initially bare W(110), then modified (added O: 14.2 per nm²), recoil ejection of O from the surface, kick along the outward normal to the O atom, which has 3 O-W bonds to the surface and is outermost, 0.85 nm² cell at 0 K, one trajectory after a recoil of 7.217 eV | r2SCAN molecular dynamics | ΔE_pot(t = 6.04 fs) 1.94 eV | ΔE_pot(t = 13.99 fs) 4.90 eV | ΔE_pot(t = 26.02 fs) 6.03 eV | ΔE_pot(t = 43.04 fs) 6.50 eV | ΔE_pot(t = 64.04 fs) 6.71 eV
α-cristobalite SiO2(101), single-silanol coverage 4.9 OH/nm², one impact of a neutral 50 eV Ar atom, incident along the normal, on a line that passes 0.60 Å from H 0.1 Å above the top and 1.31 Å from O 0.3 Å below the top, slab at 0 K, depths below the host's highest atom, negative above it | r2SCAN molecular dynamics (remark: the total energy wasn't well conserved; one trajectory, not a mean) | ΔE_pot(t = 28.9 fs) 8.72 eV | ΔE_pot(t = 34.8 fs) 11.39 eV | ΔE_pot(t = 53.6 fs) 17.40 eV | ΔE_pot(t = 74.9 fs) 27.09 eV | ΔE_pot(t = 167.1 fs) 19.67 eV | ΔE_pot(t = 272 fs) 16.67 eV
Ge(100)-(2×1), with one H on each dimer atom, recoil ejection of H from the surface, kick 25° from the outward normal at a random open azimuth to the H atom, which has 1 H-Ge bond to the surface and is outermost, 1.28 nm² cell at 0 K, one trajectory after a recoil of 3.262 eV | r2SCAN molecular dynamics | ΔE_pot(t = 2.73 fs) 1.28 eV | ΔE_pot(t = 6.02 fs) 2.41 eV | ΔE_pot(t = 12.08 fs) 2.91 eV
S-substituted monoclinic HfO2(-111) (0.8 S/nm² on O sites, starting from the bare surface), recoil ejection of S from the surface, kick along the outward normal to the S atom, which has 3 S-Hf bonds to the surface and is outermost, 1.31 nm² cell at 0 K, one trajectory after a recoil of 8.819 eV | r2SCAN molecular dynamics | ΔE_pot(t = 91.91 fs) 7.75 eV
NH2/NH-covered β-Si3N4(0001) (6.0/6.0 per nm²) after addition of HF at 1.3 per nm², recoil ejection of NH3 from the surface, kick along the outward normal to the group NH3 as a whole, which has no covalent bonds to the surface and whose N lies 0.64 Å below the highest atom, 1.50 nm² cell at 0 K, one trajectory after a recoil of 0.4487 eV | r2SCAN molecular dynamics (remark: may be off, as the trajectory didn't conserve energy well) | ΔE_pot(t = 23.8 fs) 0.07 eV | ΔE_pot(t = 49.3 fs) 0.17 eV | ΔE_pot(t = 79.3 fs) 0.25 eV
initially bare cubic TaN(100), then modified (added F: 10.4 per nm²), recoil ejection of F from the surface, kick along the outward normal to the F atom, which has 1 F-Ta bond to the surface and is outermost, 0.77 nm² cell at 0 K, one trajectory after a recoil of 6.123 eV | r2SCAN molecular dynamics | ΔE_pot(t = 7.21 fs) 1.75 eV | ΔE_pot(t = 16.39 fs) 3.62 eV | ΔE_pot(t = 28.96 fs) 4.69 eV | ΔE_pot(t = 42.3 fs) 5.04 eV | ΔE_pot(t = 59.14 fs) 5.26 eV
uncovered Ru(0001) substrate, one impact of a neutral 35 eV Ar atom, incident along the normal, on a line that passes 0.77 Å from Ru at the top and 1.30 Å from Ru 2.0 Å below the top, slab at 0 K, depths below the host's highest atom, negative above it | r2SCAN molecular dynamics (remark: one trajectory, not a mean) | ΔE_pot(t = 1 fs) -0.03 eV | ΔE_pot(t = 6 fs) -0.02 eV | ΔE_pot(t = 11 fs) 0.16 eV | ΔE_pot(t = 16 fs) 1.34 eV | ΔE_pot(t = 21.4 fs) 10.51 eV | ΔE_pot(t = 25.3 fs) 20.91 eV
Si(100)-(2×1) surface with all dimers doubly occupied by H (one per dimer atom), one impact of a neutral 50 eV Ar atom, incident along the normal, on a line that passes 0.35 Å from H 1.4 Å above the top and 0.28 Å from Si at the top, slab at 0 K, depths below the host's highest atom, negative above it | r2SCAN molecular dynamics (remark: one trajectory, not a mean) | ΔE_pot(t = 23.9 fs) 18.34 eV | ΔE_pot(t = 34.4 fs) 9.16 eV | ΔE_pot(t = 97.6 fs) 29.12 eV | ΔE_pot(t = 192.2 fs) 23.98 eV | ΔE_pot(t = 242.8 fs) 21.36 eV | ΔE_pot(t = 311 fs) 21.04 eV
GaN(0001) with 75% of a monolayer of Cl, counted per top Ga atom, one impact of a neutral 25 eV Ar atom, incident along the normal, on a line that passes 1.42 Å from Cl 1.8 Å above the top and 0.16 Å from Ga 0.1 Å below the top, slab at 0 K, depths below the host's highest atom, negative above it | r2SCAN molecular dynamics (remark: one trajectory, not a mean) | ΔE_pot(t = 42.8 fs) 9.63 eV | ΔE_pot(t = 49.3 fs) 11.16 eV | ΔE_pot(t = 81.9 fs) 13.68 eV | ΔE_pot(t = 118.4 fs) 14.04 eV | ΔE_pot(t = 152.1 fs) 10.69 eV | ΔE_pot(t = 185.8 fs) 8.43 eV
bare Si0.5Ge0.5(100), with buckled dimers (p(2×2)), one impact of a neutral 5 eV H atom, incident along the normal, aimed at a point 0.1 Å from the highest Si atom, on a line that passes 0.10 Å from Si 0.9 Å below the top and 1.97 Å from Ge 3.1 Å below the top, slab at 0 K, depths below the host's highest atom, negative above it | r2SCAN molecular dynamics (remark: one trajectory, not a mean) | ΔE_pot(t = 11 fs) -0.83 eV | ΔE_pot(t = 13 fs) -0.18 eV | ΔE_pot(t = 54.2 fs) 0.31 eV
surface obtained by adding 8.7 Cl atoms per nm² to the bare (110) face of NiAl, recoil ejection of Cl from the surface, kick along the outward normal to the Cl atom, which has 1 Cl-Ni and 2 Cl-Al bonds to the surface and is outermost, 0.92 nm² cell at 0 K, one trajectory after a recoil of 3.829 eV | r2SCAN molecular dynamics (remark: the fragment may still share charge with the slab where its flight was stopped) | ΔE_pot(t = 13.2 fs) 0.64 eV | ΔE_pot(t = 24.57 fs) 1.30 eV | ΔE_pot(t = 40.43 fs) 1.98 eV | ΔE_pot(t = 55.98 fs) 2.47 eV | ΔE_pot(t = 78.04 fs) 2.83 eV | ΔE_pot(t = 101.41 fs) 2.95 eV
rearranged form of amorphous Al2O3 with F, then modified (O replaced by 2 F: 0.9 per nm²), recoil ejection of AlF from the surface, kick along the outward normal to the group AlF as a whole with ligands that it shared with its neighbours, which has 3 Al-O, 1 Al-F and 1 F-Al bonds to the surface and whose Al lies 3.95 Å below the highest atom, 1.11 nm² cell at 0 K, one trajectory after a recoil of 27.5 eV | r2SCAN molecular dynamics (remark: a learned potential made the glass) | ΔE_pot(t = 5.09 fs) 2.66 eV | ΔE_pot(t = 10.61 fs) 7.28 eV | ΔE_pot(t = 16.87 fs) 11.04 eV | ΔE_pot(t = 23.86 fs) 12.16 eV | ΔE_pot(t = 33.2 fs) 12.79 eV | ΔE_pot(t = 43.93 fs) 14.45 eV
clean (110) surface of In0.5Ga0.5As, recoil ejection of As from the surface, kick along the outward normal to the As atom, which has 2 As-Ga and 1 As-In bonds to the surface and lies 0.18 Å below the highest atom, 1.46 nm² cell at 0 K, one trajectory after a recoil of 7.593 eV | r2SCAN molecular dynamics | ΔE_pot(t = 13.38 fs) 0.83 eV | ΔE_pot(t = 24.6 fs) 2.06 eV | ΔE_pot(t = 40.1 fs) 3.48 eV | ΔE_pot(t = 58.76 fs) 4.42 eV | ΔE_pot(t = 80.89 fs) 4.91 eV | ΔE_pot(t = 106.05 fs) 5.22 eV
pristine Mo(110) after an uptake of 7.2 H atoms nm⁻², recoil ejection of MoH from the surface, kick along the outward normal to the group MoH as a whole with ligands that it shared with its neighbours, which has 10 Mo-Mo, 1 Mo-H and 2 H-Mo bonds to the surface and whose Mo lies 1.11 Å below the highest atom, 0.84 nm² cell at 0 K, one trajectory after a recoil of 8.089 eV | r2SCAN molecular dynamics | ΔE_pot(t = 145.93 fs) 7.18 eV | ΔE_pot(t = 196.18 fs) 7.33 eV
pristine Cu(111) after an uptake of 6.1 H atoms nm⁻², recoil ejection of CuH from the surface, kick along the outward normal to the group CuH as a whole with ligands that it shared with its neighbours, which has 9 Cu-Cu, 1 Cu-H and 2 H-Cu bonds to the surface and whose Cu lies 0.94 Å below the highest atom, 0.66 nm² cell at 0 K, one trajectory after a recoil of 5.365 eV | r2SCAN molecular dynamics | ΔE_pot(t = 134.82 fs) 4.84 eV | ΔE_pot(t = 178.82 fs) 4.98 eV
monolayer of WS2, one impact of a neutral 25 eV Ar atom, incident along the normal, aimed at a point 0.1 Å from the highest W atom, on a line that passes 1.77 Å from S at the top and 1.80 Å from S at the top, slab at 0 K, depths below the host's highest atom, negative above it | r2SCAN molecular dynamics (remark: one trajectory, not a mean) | ΔE_pot(t = 152.9 fs) 10.03 eV | ΔE_pot(t = 693.7 fs) 9.79 eV